amorphous InGaZnO4 of low density (5.53 g/cm³), O atom (bonded to 2 In, 1 Ga and 1 Zn; 3.21 Å from the defect) at an O vacancy (charge 0; the missing O was bonded to 1 In, 1 Ga and 2 Zn; nearest metals In at 1.9 Å, Zn at 2.0 Å, Zn at 2.2 Å, Ga at 2.3 Å and Zn at 3.6 Å)
functional: HSE06 on r2SCAN geometries
remark: such values missed their lab check; a learned potential made the glass
¹⁷O C_Q: 4.66 MHz

amorphous In-Ga-Zn oxide (In:Ga:Zn = 5:1:3), O atom (bonded to 2 In and 2 Zn at 1.99 to 2.17 Å), defect-free, quenched sample 1
functional: r2SCAN with semicore states
remark: such values missed their lab check; a learned potential made the glass
¹⁷O C_Q: -4.07 MHz